First-principles data

Within r²SCAN+rVV10, the band of the bend of GeH bonded to three Ge (4 modes per cell) at the reacting site after the step PH3(g) → PH2* + H* (at two bonded surface atoms (bare Ge and bare Ge)) on otherwise H-passivated (110) surface of Ge (computational cell 1.4 nm² in area) (remark: the product may have lower forms) is found to have a harmonic wavenumber (intensity-weighted mean) of 568 cm-1 and a harmonic wavenumber with D in place of H of 406 cm-1.
A complex of a carbon-for-oxygen substitution and an arsenic-for-silicon substitution (C_O–As_Si) in quartz (silica) (space group P3221) (charge 0, C1 symmetry, local vibrational mode: the 2nd highest of 2, an asymmetric Si-C-As stretch, in a phonon gap) was studied in HSE06 at r²SCAN's lattice (remark: its lab check passed, but had no case like this; may lie within the host's longitudinal optical band), where its harmonic wavenumber equals 920 cm-1.
A complex of a hafnium-for-silicon substitution and a boron-for-silicon substitution (Hf_Si–B_Si) in beta-silicon nitride (charge 0, C1 but nearly Cs symmetry, local vibrational mode: the 2nd highest of 3, in a phonon gap) was studied in RPBE at r²SCAN's lattice (remark: its lab check passed, but had no case like this; may lie within the host's longitudinal optical band), where its harmonic wavenumber equals 784 cm-1.
Within r²SCAN+rVV10, a gain peak (mostly the Si-H stretch of SiH bonded to three Si) in the infrared difference spectrum (after less before, reacting groups only, field normal to the surface, 20 cm-1 line width) of the step SiH4(g) → SiH3* + H* (at the two atoms of one dimer (bare Si and bare Si)) on Si(001)-2×1 surface without adsorbates (computational cell 2.4 nm² in area) (remark: the product may have lower forms) is found to have a harmonic wavenumber of 2158 cm-1.
Within DFT (r2SCAN), a vacancy of Si next to interstitial H in zinc-blende SiGe (space group F-43m) (an ordered alloy, charge +1, C3v symmetry, local vibrational mode: the 2nd highest of 2, a bend or wag of H across its bond to Ge, 2-fold degenerate) (remark: a nearby empty level may soften the modes too much; the cell may be too small) is found to have a harmonic wavenumber of 542 cm-1 and a harmonic wavenumber (64-site cell, one k-point) of 553 cm-1.
Interstitial H in HfZrO4 (space group Pc) (polar orthorhombic phase, Hf and Zr in alternate (001) planes, charge -1, C1 symmetry, local vibrational mode: the highest of 3) was studied in HSE06 at r²SCAN's lattice, where its harmonic wavenumber (96-site cell, one k-point) equals 1560 cm-1.
Within rev-vdW-DF2, the band of the Ga-O stretch of OH bonded to Ga (mixed with the antisymmetric Ga-N stretch of NH bonded to three Ga; skeletal bend at NH bonded to three Ga; 6 modes per cell) on OH/H-terminated GaN(10-10) (one OH on each surface Ga, one H on each surface N) (computational cell 1.0 nm² in area) is found to have a harmonic wavenumber (intensity-weighted mean) of 616 cm-1.
gaseous ReH2⁺ (quintet, cation of: rhenium dihydride) was studied in ωB97X-D3(BJ), where its harmonic wavenumber (mode 1 of 3 in ascending order) equals 395 cm-1, its harmonic wavenumber (mode 2 of 3 in ascending order) equals 2176 cm-1 and its harmonic wavenumber (mode 3 of 3 in ascending order) equals 2199 cm-1.
The band of the Al-O stretch of OH bonded to two Al (mixed with the motion of the slab's own bonds; one mode per cell) at the reacting site after the step O-H* + SiMe2(NMe2)2 → O-SiMe2(NMe2)* + HNMe2 on hydroxylated α-Al2O3(0001), with 15.3 bridging OH per nm² (1.4 nm² cell) was studied in r²SCAN+rVV10 (remark: such values missed their lab check in r2SCAN+rVV10; the product may have lower forms; less sure, as it couples to atoms that were held), where its harmonic wavenumber equals 660 cm-1.
Within rev-vdW-DF2, the band of the Si-Si stretch of SiH3 bonded to Si (mixed with the motion of the slab's own bonds; one mode per cell) at the reacting site after the step SiH4(g) → SiH3* + H* (at the two atoms of one dimer (bare Si and bare Si)) on clean Si0.25Ge0.75(001)-2×1 (computational cell 2.5 nm² in area) (remark: the product may have lower forms) is found to have a harmonic wavenumber of 450 cm-1.
Within RPBE at r²SCAN's lattice, a complex of an interstitial hydrogen atom and a lanthanum-for-zirconium substitution (H_i–La_Zr) in m-zirconium dioxide (charge -2, C1 symmetry, local vibrational mode: the highest of 3) is found to have a harmonic wavenumber (72-site cell, one k-point) of 1249 cm-1.
gaseous ZrFCl⁻ (doublet, anion of: chlorofluorozirconium) was studied in ωB97X-D3(BJ) (remark: a ground state's spin is unsure), where its harmonic wavenumber (mode 1 of 3 in ascending order) equals 11 cm-1, its harmonic wavenumber (mode 2 of 3 in ascending order) equals 318 cm-1 and its harmonic wavenumber (mode 3 of 3 in ascending order) equals 559 cm-1.
Within ωB97X-D3(BJ), gaseous NH2⁺ (triplet, cation of: amino radical) is found to have a harmonic wavenumber (mode 1 of 3 in ascending order) of 713 cm-1, a harmonic wavenumber (mode 2 of 3 in ascending order) of 3228 cm-1 and a harmonic wavenumber (mode 3 of 3 in ascending order) of 3483 cm-1.
The band of the wag of CH2 bonded to C and S (mixed with the rock of CH3 bonded to C; one mode per cell) at the reacting site after the step EtSH → SEt* + H* (EtSH dissociates at a bond to H) on Co(0001) with no preadsorbed species (computational cell 0.8 nm² in area) was studied in rev-vdW-DF2 (remark: such values missed their lab check in r2SCAN+rVV10; the product may have lower forms), where its harmonic wavenumber equals 1199 cm-1.
An interstitial hydrogen atom (H_i) in alpha-beryllium oxide (charge -1, C3v symmetry, local vibrational mode: the highest of 2, 2-fold degenerate) was studied in PBEsol at r²SCAN's lattice, where its harmonic wavenumber equals 2006 cm-1.
Within DFT (r2SCAN), a complex of an interstitial hydrogen atom and interstitial carbon (H_i–C_i) in 4H-silicon carbide (4H polytype, charge -1, C1 symmetry, local vibrational mode: the 5th highest of 7 found about its light atoms, mainly a stretch of Si-C) (remark: further local modes may be missing) is found to have a harmonic wavenumber of 1039 cm-1, a harmonic wavenumber (¹³C in place of ¹²C at the defect's C) of 1031 cm-1 and a harmonic wavenumber (¹³C in place of ¹²C at a C 1.46 Å from the defect's C) of 1023 cm-1.
Within PBEsol at r²SCAN's lattice, a complex of interstitial carbon and interstitial carbon (C_i–C_i) in cubic diamond (carbon) (charge +1, C2h symmetry, local vibrational mode: the 3rd highest of 5 found about its light atoms, shared by the defect's C and C) (remark: the defect has a further local mode, which wasn't calculated) is found to have a harmonic wavenumber of 1736 cm-1.
Within r²SCAN+rVV10, the band of the bend of OH bonded to two Hf and Mo (the lower in wavenumber of 2 such; one mode per cell) at the reacting site after the step Mo(CO)6 → Mo(CO)5* + CO on hydroxylated monoclinic HfO2(-111), with 2.3 terminal OH and 2.3 bridging OH per nm² (1.3 nm² cell) (remark: such values missed their lab check in r2SCAN+rVV10; the product may have lower forms) is found to have a harmonic wavenumber of 1129 cm-1 and a harmonic wavenumber with D in place of H of 815 cm-1.
Within ωB97X-D3(BJ), gaseous RuH2Cl⁺ (quintet, rearranged, cation of: chlorodihydridoruthenium) (remark: a ground state's spin is unsure) is found to have a harmonic wavenumber (mode 1 of 6 in ascending order) of 61 cm-1, a harmonic wavenumber (mode 2 of 6 in ascending order) of 199 cm-1, a harmonic wavenumber (mode 3 of 6 in ascending order) of 466 cm-1, a harmonic wavenumber (mode 4 of 6 in ascending order) of 609 cm-1, a harmonic wavenumber (mode 5 of 6 in ascending order) of 987 cm-1 and a harmonic wavenumber (mode 6 of 6 in ascending order) of 3953 cm-1.
The band of the symmetric Mo-O stretch of O bonded to In and Mo (mixed with the skeletal bend at In bonded to six O; one mode per cell) at the reacting site after the step O-H* + MoO2Cl2 → O-MoO2Cl* + HCl on hydroxylated bixbyite In2O3(111), with 3.4 bridging OH per nm² (1.8 nm² cell) was studied in r²SCAN+rVV10 (remark: such values missed their lab check in r2SCAN+rVV10; the product may have lower forms), where its harmonic wavenumber equals 967 cm-1 and its harmonic wavenumber with D in place of H equals 967 cm-1.
Within DFT (PBEsol), the band of the bend of CH bonded to two C and Ru (mixed with the C-C stretch of CH bonded to two C and Ru; the 2nd highest in wavenumber of 7 such; one mode per cell) at the reacting site after the step aniline → NHPh* + H* (aniline dissociates at a bond to H) on Ru(0001) with no preadsorbed species (computational cell 1.0 nm² in area) (remark: such values missed their lab check in r2SCAN+rVV10; the product may have lower forms) is found to have a harmonic wavenumber of 1318 cm-1.
Within ωB97X-D3(BJ), gaseous CHCl⁺ (doublet, cation of: chloromethylene) is found to have a harmonic wavenumber (mode 1 of 3 in ascending order) of 890 cm-1, a harmonic wavenumber (mode 2 of 3 in ascending order) of 1179 cm-1 and a harmonic wavenumber (mode 3 of 3 in ascending order) of 3114 cm-1.
Within RPBE at r²SCAN's lattice, a complex of interstitial oxygen and a tin-for-indium substitution (O_i–Sn_In) in IGZO (InGaZnO4) (space group P2/m) (Ga and Zn ordered in rows, charge +1, C1 symmetry, local vibrational mode: the only one, mainly a stretch of O-O) (remark: its lab check passed, but had no case like this; the structure may be metastable in r2SCAN) is found to have a harmonic wavenumber of 962 cm-1.
A complex of a phosphorus-for-silicon substitution and a nitrogen-for-oxygen substitution (P_Si–N_O) in hafnon (hafnium silicate) (charge -2, Cs symmetry, local vibrational mode: the highest of 3, mainly a stretch of P-N) was studied in PBEsol at r²SCAN's lattice (remark: its lab check passed, but had no case like this; may lie within the host's longitudinal optical band), where its harmonic wavenumber equals 1148 cm-1.